Relaxed structures from a DFT study of interstitial Zn at the Al core of the 30° Shockley partial in AlAs (F-43m)

They can include metastable forms and reference structures, such as a clean host or a free molecule. Learned potentials proposed many of the starting structures, and made any amorphous part.

The defect in the dipole's cell (Al288As288Zn, charge -2), relaxed in r2SCAN:
577
Lattice="21.4726 -19.6914 0.9582 20.3661 19.6914 -0.876 0 0 16.0645" pbc="T T T"
As 12.511 9.404 -0.372
Al 14.843 10.226 -0.251
Al 28.772 10.258 -0.311
As 17.216 6.141 -0.209
As 24.188 6.138 -0.18
Al 19.537 6.955 -0.176
Al 26.499 6.959 -0.234
As 19.514 9.414 -0.187
As 26.468 9.413 -0.234
Al 21.835 10.233 -0.181
As 14.87 12.69 -0.222
Al 24.158 13.517 -0.17
As 21.839 12.691 -0.142
Al 17.201 13.51 -0.15
As 17.264 15.971 -0.055
As 24.19 15.973 -0.09
Al 15.183 0.399 0.022
Al 19.598 16.806 -0.033
As 12.923 -0.44 0.059
Al 26.908 -2.869 0.219
Al 12.977 -2.895 0.258
As 29.298 -7.006 0.387
Al 10.741 -6.25 0.467
Al 31.634 -6.216 0.541
As 10.736 -3.841 0.473
As 31.628 -3.772 0.458
As 8.405 -6.997 0.602
Al 6.137 -2.869 0.735
Al 33.942 -2.812 0.743
As 6.211 -0.407 0.917
Al 3.954 0.426 0.971
As 41.247 -0.422 1.077
Al 38.96 0.416 1.139
As 4.234 2.882 1.216
As 34.242 -0.363 1.262
Al 6.605 3.662 1.295
As 6.652 6.133 1.382
Al 34.545 3.757 1.482
As 34.586 6.204 1.513
As 32.238 3.018 1.629
Al 9.001 6.917 1.551
Al 11.353 10.226 1.629
As 11.43 2.807 1.657
As 13.704 6.127 1.707
Al 29.954 7.019 1.654
As 29.939 9.46 1.676
Al 13.749 3.661 1.776
Al 27.724 3.687 1.819
As 20.708 6.138 1.838
As 27.664 6.147 1.765
Al 16.032 6.949 1.787
Al 23.024 6.955 1.828
As 16.02 9.412 1.767
As 22.993 9.411 1.822
Al 18.346 10.231 1.82
Al 25.308 10.231 1.783
As 25.301 12.682 1.821
As 30.109 -0.464 1.888
As 18.461 2.864 1.882
As 25.422 2.861 1.886
Al 20.774 3.68 1.895
As 18.362 12.692 1.859
Al 20.687 13.514 1.876
Al 23.062 16.811 1.942
As 9.534 -0.598 2.017
As 23.26 -0.419 2.032
Al 11.715 0.37 2.031
Al 18.611 0.409 2.032
Al 25.564 0.403 1.996
As 20.737 15.973 1.963
As 16.32 -0.415 2.063
As 18.75 -16.81 2.212
Al 21.069 -15.984 2.176
Al 21.138 -6.145 2.249
As 21.08 -3.688 2.176
Al 16.43 -2.87 2.193
Al 23.396 -2.874 2.181
As 21.139 -13.522 2.25
Al 16.528 -12.681 2.308
Al 23.465 -12.707 2.261
As 16.531 -10.228 2.33
As 23.485 -10.245 2.286
Al 18.845 -9.415 2.285
Al 25.814 -9.437 2.332
As 18.823 -6.959 2.264
As 25.802 -6.975 2.301
Al 14.179 -6.154 2.335
As 14.136 -3.702 2.274
As 28.075 -3.7 2.28
Al 30.404 -2.879 2.345
Al 32.222 0.671 2.318
Al 28.132 -6.161 2.372
As 30.493 -10.293 2.47
Al 11.897 -9.446 2.453
As 11.887 -7.01 2.476
Al 9.562 -2.96 2.458
As 32.855 -6.999 2.557
Al 7.245 -6.185 2.627
Al 35.179 -6.146 2.73
As 7.253 -3.748 2.703
As 35.204 -3.679 2.767
Al 37.562 -2.888 2.911
Al 7.521 0.384 2.908
As 2.822 -0.416 2.973
Al 0.541 0.42 3.032
As 37.812 -0.431 3.127
Al 35.538 0.429 3.265
As 7.804 2.829 3.304
As 35.674 2.898 3.461
Al 33.431 7.01 3.539
Al 10.181 3.58 3.602
As 10.179 6.071 3.588
Al 31.143 3.831 3.666
As 31.102 6.263 3.658
Al 12.51 6.921 3.698
As 12.519 9.396 3.658
Al 28.779 10.259 3.701
As 14.953 2.854 3.82
As 28.893 2.852 3.809
As 17.214 6.137 3.809
As 24.191 6.14 3.833
Al 19.536 6.953 3.841
Al 26.501 6.966 3.776
As 19.515 9.413 3.829
As 26.471 9.42 3.78
Al 14.845 10.235 3.764
Al 21.836 10.233 3.835
As 14.866 12.704 3.79
Al 24.163 13.519 3.845
Al 29.008 0.369 3.933
As 21.948 2.861 3.912
Al 17.273 3.676 3.873
Al 24.254 3.682 3.886
As 21.844 12.692 3.873
Al 17.199 13.515 3.87
As 24.205 15.977 3.925
As 19.792 -0.415 4.044
As 26.699 -0.422 4.034
Al 15.124 0.399 4.048
Al 22.089 0.405 4.026
As 17.25 15.977 3.958
Al 19.586 16.807 3.983
As 12.832 -0.433 4.104
As 22.216 -16.808 4.175
Al 17.611 -15.974 4.238
Al 24.554 -15.985 4.187
As 17.603 -3.69 4.203
As 24.568 -3.696 4.216
Al 19.907 -2.87 4.173
As 17.673 -13.513 4.302
As 24.625 -13.522 4.27
Al 19.988 -12.697 4.266
Al 26.965 -12.718 4.338
As 20.002 -10.237 4.291
Al 15.372 -9.416 4.348
Al 22.322 -9.423 4.29
As 15.351 -6.965 4.334
As 22.304 -6.964 4.267
Al 24.628 -6.154 4.294
Al 17.657 -6.144 4.273
Al 12.96 -2.885 4.277
Al 26.887 -2.872 4.252
As 13.066 -10.243 4.44
As 26.994 -10.248 4.352
As 29.342 -6.955 4.403
As 31.707 -3.605 4.407
Al 29.331 -9.435 4.454
Al 10.714 -6.175 4.483
Al 31.675 -6.096 4.504
As 10.679 -3.731 4.491
As 8.402 -6.99 4.617
Al 6.162 -2.881 4.748
Al 34.091 -2.858 4.811
As 6.314 -0.42 4.899
Al 32.281 0.673 4.902
Al 4.029 0.419 4.97
As 41.216 -0.42 5.105
Al 38.924 0.413 5.17
As 4.25 2.879 5.227
As 34.412 -0.445 5.265
Al 6.615 3.669 5.301
As 6.659 6.14 5.392
Al 34.566 3.777 5.485
As 34.592 6.219 5.531
As 32.279 3.009 5.648
Al 9.006 6.925 5.564
Al 11.346 10.258 5.633
As 11.411 2.801 5.677
As 13.703 6.117 5.73
Al 29.947 7.03 5.681
As 29.936 9.469 5.698
Al 13.741 3.649 5.799
Al 27.715 3.688 5.801
As 27.659 6.149 5.775
Al 16.029 6.947 5.803
Al 23.025 6.954 5.842
As 16.019 9.412 5.781
As 22.994 9.41 5.838
Al 18.347 10.229 5.835
Al 25.308 10.23 5.798
As 25.3 12.681 5.84
As 30.273 -0.37 5.947
As 18.464 2.864 5.898
As 25.414 2.863 5.897
Al 20.777 3.68 5.911
As 20.71 6.138 5.854
As 18.365 12.69 5.871
Al 20.69 13.514 5.89
Al 18.62 0.409 6.034
Al 25.533 0.405 6.02
As 20.741 15.973 5.972
Al 23.065 16.813 5.952
As 16.332 -0.418 6.052
As 23.238 -0.421 6.055
Al 11.638 0.368 6.102
As 18.746 -16.813 6.229
Al 21.066 -15.983 6.194
As 21.075 -3.689 6.197
Al 16.431 -2.872 6.201
Al 23.388 -2.875 6.202
As 21.14 -13.52 6.267
Al 16.534 -12.675 6.324
Al 23.466 -12.7 6.278
As 16.533 -10.223 6.35
As 23.492 -10.237 6.301
Al 18.846 -9.412 6.304
Al 25.823 -9.426 6.348
As 18.821 -6.958 6.284
As 25.82 -6.96 6.316
Al 14.182 -6.156 6.345
Al 21.136 -6.145 6.268
As 14.138 -3.705 6.277
As 28.122 -3.668 6.288
Al 30.453 -2.8 6.335
Al 28.151 -6.135 6.386
As 30.496 -10.282 6.486
Al 11.896 -9.444 6.455
As 11.886 -7.008 6.459
As 32.837 -6.951 6.548
Al 7.245 -6.189 6.648
Al 9.557 -2.968 6.565
As 7.246 -3.752 6.734
Al 35.179 -6.158 6.757
As 35.224 -3.694 6.851
Al 37.576 -2.879 6.938
As 9.585 -0.588 6.92
As 2.845 -0.413 6.958
Al 0.561 0.421 7.025
Al 7.418 0.406 6.975
As 37.761 -0.417 7.174
Al 35.465 0.441 7.294
As 7.783 2.845 7.323
As 35.663 2.9 7.472
Al 10.172 3.58 7.625
As 10.175 6.074 7.605
Al 33.425 7.016 7.553
Al 31.114 3.778 7.652
As 31.109 6.225 7.663
Al 12.504 6.933 7.709
As 12.512 9.413 7.663
Al 28.771 10.26 7.719
As 14.963 2.852 7.836
As 28.852 2.889 7.818
As 17.217 6.14 7.823
Al 26.497 6.962 7.79
As 19.515 9.414 7.846
As 26.467 9.415 7.795
Al 14.847 10.229 7.78
As 14.873 12.695 7.809
Al 29.021 0.438 7.893
As 21.948 2.861 7.93
Al 17.277 3.681 7.887
Al 24.256 3.682 7.903
As 24.188 6.139 7.85
Al 19.539 6.955 7.856
Al 21.836 10.233 7.851
As 21.84 12.691 7.891
Al 17.206 13.511 7.883
Al 24.158 13.517 7.862
As 24.19 15.974 7.942
As 26.724 -0.41 8.023
Al 22.074 0.405 8.049
As 17.268 15.971 7.971
Al 19.602 16.806 7.997
As 12.924 -0.44 8.092
As 19.775 -0.414 8.065
Al 15.185 0.398 8.055
As 22.223 -16.807 8.187
Al 24.56 -15.985 8.198
As 17.595 -3.688 8.221
As 24.584 -3.688 8.227
Al 19.9 -2.869 8.192
Al 17.608 -15.98 8.254
As 17.671 -13.517 8.318
As 24.629 -13.521 8.282
Al 19.988 -12.698 8.283
As 20.005 -10.237 8.307
Al 22.326 -9.421 8.306
As 22.312 -6.961 8.282
Al 17.651 -6.142 8.29
Al 24.636 -6.148 8.308
Al 12.978 -2.895 8.291
Al 26.907 -2.861 8.258
Al 26.969 -12.72 8.352
As 26.996 -10.248 8.367
Al 15.366 -9.414 8.365
As 15.343 -6.962 8.352
As 29.341 -6.951 8.42
As 31.69 -3.597 8.422
As 13.054 -10.231 8.456
Al 29.332 -9.431 8.47
Al 10.741 -6.249 8.498
Al 31.671 -6.086 8.522
As 10.736 -3.84 8.505
As 8.404 -6.996 8.634
Al 6.137 -2.869 8.768
Al 34.049 -2.825 8.857
As 6.213 -0.407 8.95
Al 3.957 0.428 9.004
As 41.254 -0.422 9.107
As 34.208 -0.373 9.242
Al 38.968 0.415 9.164
As 4.237 2.885 9.249
Al 6.607 3.667 9.327
As 6.655 6.14 9.414
Al 34.546 3.77 9.498
As 34.585 6.214 9.542
Al 9.003 6.927 9.582
Al 11.346 10.262 9.648
As 11.43 2.807 9.689
As 32.235 3.045 9.651
As 13.705 6.128 9.738
Al 29.951 7.027 9.683
As 29.938 9.466 9.708
Al 13.75 3.662 9.808
Al 27.714 3.705 9.837
As 27.659 6.161 9.792
Al 16.033 6.949 9.818
As 16.021 9.411 9.798
Al 25.309 10.23 9.814
As 30.077 -0.427 9.929
As 18.462 2.864 9.915
As 25.418 2.864 9.916
Al 20.775 3.68 9.928
As 20.709 6.138 9.871
Al 23.025 6.955 9.86
As 22.994 9.411 9.855
Al 18.348 10.231 9.853
As 18.362 12.692 9.892
As 25.302 12.682 9.854
Al 20.687 13.514 9.909
Al 25.555 0.406 10.024
As 20.738 15.973 9.996
Al 23.063 16.811 9.974
As 9.536 -0.598 10.054
As 16.322 -0.415 10.095
As 23.253 -0.418 10.063
Al 11.716 0.37 10.063
Al 18.613 0.409 10.064
As 18.755 -16.812 10.241
Al 21.073 -15.982 10.207
As 21.082 -3.687 10.209
Al 16.43 -2.87 10.226
Al 23.398 -2.873 10.216
As 21.143 -13.52 10.282
Al 16.529 -12.678 10.338
Al 23.469 -12.703 10.293
As 23.491 -10.241 10.317
Al 18.846 -9.413 10.317
As 18.824 -6.958 10.297
As 25.813 -6.967 10.333
Al 21.139 -6.143 10.281
As 14.136 -3.701 10.306
As 28.098 -3.686 10.309
Al 32.207 0.686 10.27
As 16.532 -10.225 10.362
Al 25.821 -9.429 10.364
Al 14.18 -6.153 10.368
Al 28.143 -6.147 10.405
Al 30.42 -2.831 10.359
As 30.495 -10.279 10.502
Al 11.897 -9.442 10.487
As 11.887 -7.007 10.509
Al 9.562 -2.962 10.492
As 32.837 -6.946 10.564
Al 7.246 -6.186 10.66
As 7.253 -3.748 10.735
Al 35.18 -6.154 10.765
As 35.23 -3.689 10.855
Al 37.585 -2.887 10.944
Al 7.521 0.385 10.941
As 2.823 -0.416 11.004
Al 0.542 0.421 11.063
As 37.812 -0.429 11.151
Al 35.531 0.417 11.197
As 7.804 2.83 11.335
As 35.668 2.885 11.466
Al 10.181 3.582 11.633
As 10.178 6.073 11.617
Al 33.433 7.014 11.571
Al 31.141 3.849 11.692
As 31.101 6.277 11.688
Al 12.507 6.93 11.723
As 12.512 9.408 11.675
Al 28.779 10.259 11.735
As 28.88 2.898 11.835
As 17.214 6.137 11.841
Al 26.5 6.969 11.81
As 26.471 9.422 11.813
Al 14.844 10.23 11.794
As 14.862 12.695 11.824
Al 28.959 0.432 11.934
As 14.954 2.854 11.852
As 21.949 2.862 11.946
Al 17.274 3.677 11.905
Al 24.254 3.684 11.919
As 24.191 6.141 11.867
Al 19.537 6.953 11.873
As 19.515 9.412 11.862
Al 21.836 10.233 11.868
As 21.844 12.692 11.906
Al 17.195 13.512 11.902
Al 24.164 13.518 11.878
As 17.252 15.974 11.996
As 24.205 15.976 11.958
Al 19.588 16.806 12.017
As 12.834 -0.433 12.136
As 19.792 -0.414 12.077
As 26.682 -0.421 12.064
Al 15.125 0.4 12.081
Al 22.089 0.406 12.06
As 22.216 -16.807 12.208
Al 24.554 -15.985 12.22
As 17.604 -3.69 12.235
As 24.582 -3.692 12.246
Al 19.908 -2.869 12.205
Al 17.607 -15.978 12.26
As 17.671 -13.516 12.331
As 24.626 -13.52 12.302
Al 19.987 -12.698 12.297
As 20.003 -10.237 12.322
Al 22.324 -9.422 12.321
As 22.308 -6.962 12.298
Al 24.632 -6.15 12.326
Al 17.658 -6.143 12.305
Al 12.96 -2.885 12.31
Al 26.907 -2.869 12.291
Al 26.966 -12.716 12.37
As 26.995 -10.245 12.384
Al 15.373 -9.414 12.38
As 15.351 -6.964 12.366
As 29.344 -6.949 12.438
As 31.704 -3.59 12.436
As 13.068 -10.24 12.473
Al 29.332 -9.43 12.489
Al 10.715 -6.175 12.517
Al 31.675 -6.085 12.545
As 10.68 -3.731 12.524
As 8.402 -6.989 12.65
Al 6.162 -2.882 12.781
Al 32.261 0.724 12.842
Al 34.071 -2.841 12.881
As 6.312 -0.42 12.932
Al 4.026 0.417 13.003
As 41.209 -0.42 13.133
Al 38.918 0.418 13.199
As 34.424 -0.401 13.255
As 4.248 2.877 13.26
Al 6.613 3.665 13.333
As 6.656 6.135 13.424
Al 34.57 3.765 13.505
As 34.595 6.209 13.558
Al 9.004 6.919 13.595
As 11.41 2.802 13.708
As 32.275 3.022 13.675
Al 29.949 7.03 13.718
As 29.937 9.468 13.732
Al 11.344 10.25 13.66
Al 13.74 3.651 13.828
Al 27.711 3.698 13.842
As 13.7 6.12 13.756
As 27.658 6.156 13.812
Al 16.028 6.946 13.834
As 16.017 9.41 13.813
Al 25.309 10.229 13.833
As 30.237 -0.355 13.945
As 18.465 2.864 13.931
As 25.413 2.864 13.931
Al 20.777 3.68 13.945
As 20.71 6.138 13.887
Al 23.026 6.954 13.876
As 22.994 9.41 13.871
Al 18.345 10.229 13.867
As 18.363 12.69 13.904
As 25.3 12.68 13.873
Al 20.688 13.514 13.922
As 20.739 15.974 14.006
Al 23.064 16.812 13.984
As 16.333 -0.418 14.085
As 23.238 -0.421 14.089
Al 11.638 0.368 14.133
Al 18.621 0.409 14.067
Al 25.532 0.407 14.058
Al 21.062 -15.984 14.224
As 21.078 -3.689 14.227
Al 16.431 -2.872 14.234
Al 23.392 -2.876 14.232
As 18.739 -16.81 14.258
As 21.137 -13.521 14.298
Al 23.464 -12.702 14.309
As 23.49 -10.238 14.332
Al 18.846 -9.413 14.335
As 18.822 -6.958 14.316
As 25.819 -6.961 14.347
Al 21.137 -6.145 14.299
As 14.138 -3.706 14.31
As 28.147 -3.66 14.325
Al 16.535 -12.677 14.354
As 16.533 -10.225 14.381
Al 25.821 -9.427 14.38
Al 14.182 -6.156 14.377
Al 28.149 -6.131 14.419
Al 30.516 -2.821 14.426
As 30.493 -10.292 14.517
Al 11.897 -9.446 14.489
As 11.887 -7.01 14.492
As 32.825 -6.966 14.589
Al 9.557 -2.969 14.597
Al 7.245 -6.19 14.681
Al 35.171 -6.171 14.791
As 7.246 -3.753 14.767
As 35.223 -3.712 14.882
As 9.584 -0.589 14.943
Al 37.57 -2.888 14.977
As 2.838 -0.413 14.99
Al 7.417 0.404 15.007
Al 0.553 0.419 15.057
Zn 32.595 -1.128 15.162
As 37.766 -0.424 15.205
Al 35.485 0.451 15.339
As 7.782 2.843 15.355
As 35.661 2.906 15.506
As 10.173 6.069 15.637
Al 33.43 7.005 15.585
Al 10.171 3.577 15.657
Al 31.118 3.768 15.697
As 31.112 6.216 15.698
Al 12.504 6.927 15.74
Al 29.024 0.435 15.939
As 14.961 2.853 15.866
As 28.854 2.885 15.853
Al 17.276 3.681 15.919
Al 24.258 3.682 15.939
As 21.95 2.86 15.964
As 19.776 -0.414 16.099
As 26.728 -0.415 16.056
Al 22.077 0.404 16.084
As 22.215 -16.81 16.219
Al 24.554 -15.992 16.23
Al 19.901 -2.869 16.222
Al 17.608 -15.977 16.288
As 24.619 -13.53 16.314
Al 19.987 -12.698 16.315
As 20.004 -10.238 16.339
Al 22.324 -9.422 16.338
As 22.31 -6.963 16.313
Al 17.651 -6.143 16.322
Al 24.633 -6.15 16.339
As 17.595 -3.688 16.252
As 24.583 -3.69 16.258
As 17.67 -13.516 16.351
Al 26.959 -12.737 16.385
As 26.977 -10.272 16.4
Al 15.366 -9.417 16.397
As 15.343 -6.965 16.384
As 13.056 -10.239 16.488
Al 29.309 -9.469 16.501
